DFT results

compound; space group; theory; mean As–neighbor distance (5 nearest neighbors) [angstrom]
ordered K₀.₅Rb₁.₅Sr₂BiAs; Imm2; HSE06; 3.205